Computed values

- Ni$_3$CrTe$_4$ (P$\bar{4}$3m, no. 215), neutral boron in an interstitial position ($\mathrm{B_{i}}$), 32-atom simulation cell: DFT-LDA density of states within about 0.4 eV of the Fermi level 0.717 states/eV per atom, net spin moment of the cell 0.000 μB, largest spin moment on one atom 0.000 μB
- SnPd$_8$Sb$_2$ (C2/m, no. 12): DFT (r2SCAN) density of states within about 0.4 eV of the Fermi level 0.370 states/eV per atom
- ordered TiTa$_{0.5}$Nb$_{0.5}$O$_4$ (Immm, no. 71): DFT (r2SCAN) density of states within about 0.4 eV of the Fermi level 0.379 states/eV per atom, spin polarisation near the Fermi level 73.57 %, largest spin moment on one atom 0.508 μB
- NiCu15 (P-6m2), neutral O interstitial, 48-atom cell: SOGGA11 density of states within about 0.4 eV of the Fermi level 0.366 states/eV per atom
- FeZrF6 (Fm-3m), neutral Zr vacancy, 32-atom cell: DFT-LDA density of states within about 0.4 eV of the Fermi level 0.395 states/eV per atom, spin polarisation near the Fermi level -33.37 %, net spin moment of the cell 17.14 μB, largest spin moment on one atom 3.938 μB
- TiW$_3$Ta$_2$C$_6$ (P4mm, no. 99), carbon-site germanium (GeC) (next to 4 Ta and 2 W), site fraction 1/24: DFT (PBEsol) density of states within about 0.4 eV of the Fermi level 0.379 states/eV per atom
- GaAl$_2$Cu$_5$ (Fmmm, no. 69): DFT (PBEsol) density of states within about 0.4 eV of the Fermi level 0.210 states/eV per atom
- 1T-palladium ditelluride, tellurium-site boron (BTe), site fraction 1/18: r2SCAN+D3(BJ) density of states within about 0.4 eV of the Fermi level 0.439 states/eV per atom
- Nb$_2$TiGe$_6$ (C222, no. 21): HISS density of states within about 0.4 eV of the Fermi level 0.238 states/eV per atom
- Sc$_2$Y$_2$O (P4/mmm, no. 123), neutral scandium vacancy (VSc) (12-fold site), 30-atom simulation cell: DFT (PBEsol) density of states within about 0.4 eV of the Fermi level 1.141 states/eV per atom
- NbZrHf$_2$N$_4$ (Pmm2, no. 25): hybrid DFT (HSE06) density of states within about 0.4 eV of the Fermi level 0.275 states/eV per atom
- ZrHf$_2$N (Pnna, no. 52), neutral native zirconium interstitial ($\mathrm{Zr_{i}}$), 32-atom simulation cell: r2SCAN+SOC density of states within about 0.4 eV of the Fermi level 0.558 states/eV per atom
- Ni$_3$Sb (I4/mmm, no. 139), neutral antimony vacancy (VSb), 32-atom simulation cell: TASK density of states within about 0.4 eV of the Fermi level 1.066 states/eV per atom
- A15 Nb$_3$Si, niobium-site tin (SnNb), site fraction 1/24: r2SCAN+D3(BJ)-ATM density of states within about 0.4 eV of the Fermi level 0.781 states/eV per atom
- Sc$_5$YC$_2$ (C2/m, no. 12): r2SCAN-L density of states within about 0.4 eV of the Fermi level 1.036 states/eV per atom
- AlTa$_2$C MAX phase: hybrid DFT (HSE06) density of states within about 0.4 eV of the Fermi level 0.254 states/eV per atom
- Au5CuSn6 (P-31m): DFT (PBEsol) density of states within about 0.4 eV of the Fermi level 0.356 states/eV per atom
- VMo2 (Cmcm), neutral V vacancy, 36-atom cell: DFT (r2SCAN) density of states within about 0.4 eV of the Fermi level 0.660 states/eV per atom
- Hf$_2$PSe$_2$ (R$\bar{3}$m, no. 166): rVV10 density of states within about 0.4 eV of the Fermi level 0.301 states/eV per atom
- Pt8CuAg (P4/m): DFT (PBEsol) density of states within about 0.4 eV of the Fermi level 1.123 states/eV per atom, shear modulus (Hill average) 66.73 GPa, Young's modulus (Hill average) 184.1 GPa, highest zone-centre vibration of the computed cell 196.8 cm⁻¹, energy of mixing from Pt4Cu and Pt4Ag in the I4/m structure -0.272 meV/atom, Poisson's ratio (Hill average) 0.380
- NiV$_8$ (I4/mmm, no. 139), neutral vanadium vacancy ($\mathrm{Vac_{V}}$) (14-fold site), 27-atom simulation cell: hybrid DFT (HSE06) density of states within about 0.4 eV of the Fermi level 0.773 states/eV per atom
- Ag3AsO4 (P-43n), Al substituting for As, 1 in 4: DFT (r2SCAN) density of states within about 0.4 eV of the Fermi level 0.386 states/eV per atom
- In$_4$CuMg (I4/mcm, no. 140): HSE03 density of states within about 0.4 eV of the Fermi level 0.277 states/eV per atom
- TaNb2MoS8 (Cm): rVV10 density of states within about 0.4 eV of the Fermi level 0.607 states/eV per atom
- Rh$_3$P$_2$ (C222, no. 21), phosphorus-site sulfur (SP), site fraction 1/12: HISS density of states within about 0.4 eV of the Fermi level 0.291 states/eV per atom
- Mn2IrCo2NiGa2 (P-4m2), Cu substituting for Co (site 1 of 2), 1 in 8: DFT (r2SCAN) density of states within about 0.4 eV of the Fermi level 0.404 states/eV per atom, spin polarisation near the Fermi level 20.36 %, net spin moment of the cell 38.1 μB, largest spin moment on one atom 3.516 μB
- TiCo6Si6 (P6/mmm): HSE03 density of states within about 0.4 eV of the Fermi level 0.274 states/eV per atom, spin polarisation near the Fermi level -3.38 %, largest spin moment on one atom 0.689 μB
- CuAl2O4 (I41/amd), Na substituting for Al, 1 in 8: DFT (PBEsol) density of states within about 0.4 eV of the Fermi level 0.455 states/eV per atom, spin polarisation near the Fermi level -60.34 %, net spin moment of the cell 5.998 μB, largest spin moment on one atom 0.732 μB
- CuCoMo$_3$Nb$_3$ (R3, no. 146), copper-site ruthenium (RuCu), site fraction 1/4: SOGGA density of states within about 0.4 eV of the Fermi level 1.092 states/eV per atom, spin polarisation near the Fermi level 1.70 %, net spin moment of the cell 4.513 μB, largest spin moment on one atom 0.828 μB
- Sc4Pd2AgIn (R-3m), neutral Pd vacancy, 32-atom cell: DFT (PBEsol) density of states within about 0.4 eV of the Fermi level 0.872 states/eV per atom
- Al$_5$Ir$_2$Co$_2$Pt (Cm, no. 8): DFT (PBEsol) (remark: doubtful: the cells may differ in a second way, such as a distortion that only some of them made, so their differences needn't come from the stated change) density of states within about 0.4 eV of the Fermi level 0.347 states/eV per atom
- Zn$_4$Cu$_2$La (I4/mmm, no. 139), lanthanum-site calcium (CaLa), site fraction 1/4: DFT (PBEsol) density of states within about 0.4 eV of the Fermi level 0.301 states/eV per atom